Computed values

Crystal	Case	Method	Remark	Result
Y/Nb co-doped tetragonal HfO₂ (P42/nmc) with 3.12% Y and 3.12% Nb on the cation sites	cell and ions relaxed to zero stress, single Hf₃₀YNbO₆₄ SQS cell	DFT (LDA)	the same calculation in r2SCAN+rVV10 missed its lab check; functionals disagree widely	mean static relative permittivity at constant strain 53.3; lowest principal static dielectric constant at constant strain 19.2; intermediate principal component of the static permittivity tensor (clamped) 66.2; largest eigenvalue of the static dielectric tensor at fixed strain 74.5
Ge-doped polar orthorhombic Hf₀.₂₅Zr₀.₇₅O₂ (Pca2₁) with Ge on 6.25% of cation sites	cell and ions relaxed to zero stress, single Zr₂₃Hf₇Ge₂O₆₄ SQS cell	r2SCAN+rVV10	-	mean static relative permittivity at constant strain 25.7; long-axis (a) static dielectric constant, strain-clamped 20.1; b-axis static k value at fixed strain 28.3; low-frequency dielectric constant along [001], the polar axis, at constant strain 28.9